Task: estimate the vdW-DF2 result for trigonal C1 Nb2 (P3̄m1, no. 164) ((112̄0)-plane biaxial strain: +2%).
Answer: volume 15.3 Å³ per atom